[BEEF-vdW] GeGaSbSe (space group P3m1, No. 156): computed band-gap energy = 0.5 eV
[GGA-PBEsol] intermetallic PtNiAl2 (space group Fm-3m, No. 225) (remark: without LO-TO splitting): top zone-centre optical mode = 321 cm⁻¹